Computed values

| formula | system | theory | remark | result |
|---|---|---|---|---|
| Cu₂O(100) with 5.6 bridging OH/nm² (model of native copper oxide) | reaction [C2H5O]* + MoCl5 → Cl* + [C2H5O]MoCl4 at a full inhibitor layer of ethanol (bound by EtOH + OH* → C2H5O* + H2O; 5.6 per nm²), less one molecule per cell,, 1.43 nm² cell, gas at 10 Pa | transition-state theory on rev-vdW-DF2//r²SCAN+rVV10 | not checked against measurements; from a constrained structure, not a true saddle; in the adsorbed product the ligand only bridges to the surface; other bonds change too; with estimated vibrations | lg(r_net / s⁻¹) per site, competing pathways excluded, T = 250 °C 3.8; lg(r_net / s⁻¹) per site, competing pathways excluded, T = 400 °C 3.1; lg(r_net / s⁻¹) per site, competing pathways excluded, T = 550 °C 2.6 |
| bare W(110) surface | reaction HfCl4 → HfCl3* + Cl* at a full inhibitor layer of 3-hexyne (bound by hexyne → C6H9* + ½ H2; 3.4 per nm²), less one molecule per cell,, 1.48 nm² cell, gas at 10 Pa | transition-state theory on rev-vdW-DF2//r²SCAN+rVV10 | not checked against measurements; from a constrained structure, not a true saddle; the top may be a constrained point on the way into the layer; with estimated vibrations | lg(r_net / s⁻¹) per site, competing pathways excluded, T = 150 °C 1.8; lg(r_net / s⁻¹) per site, competing pathways excluded, T = 250 °C 1.2; lg(r_net / s⁻¹) per site, competing pathways excluded, T = 350 °C -0.5 |
| amorphous Al₂O₃ surface bearing 7.2 OH groups per nm² | reaction [C3H7O]* + MoCl5 → Cl* + [C3H7O]MoCl4 at a full inhibitor layer of isopropanol (bound by iPrOH + OH* → C3H7O* + H2O; 3.6 per nm²), less one molecule per cell,, 1.11 nm² cell, gas at 10 Pa | transition-state theory on HSE06-D3(BJ)//r²SCAN+rVV10 | not checked against measurements; an unconfirmed saddle; one patch of a glass that a learned potential made; the slab has a lower form; with estimated vibrations | lg(r_net / s⁻¹) per site, competing pathways excluded, T = 250 °C 4.1; lg(r_net / s⁻¹) per site, competing pathways excluded, T = 400 °C 3.7; lg(r_net / s⁻¹) per site, competing pathways excluded, T = 550 °C 2.8 |
| bare Co(0001) surface | reaction Ru(EtCp)2 → C14H17Ru* + H* (by C-H scission; Ru(EtCp)2 = bis(ethylcyclopentadienyl)ruthenium) at a full inhibitor layer of ethanol (bound by EtOH → C2H5O* + ½ H2; 5.4 per nm²), less one molecule per cell,, 1.47 nm² cell, gas at 10 Pa | transition-state theory on rev-vdW-DF2//r²SCAN+rVV10 | not checked against measurements; an unconfirmed saddle; assumes that the H is carried off; the reference layer relaxed to a lower form; with estimated vibrations | lg(r_net / s⁻¹) per site, competing pathways excluded, T = 150 °C -11.4; lg(r_net / s⁻¹) per site, competing pathways excluded, T = 250 °C -9.5; lg(r_net / s⁻¹) per site, competing pathways excluded, T = 350 °C -8.1 |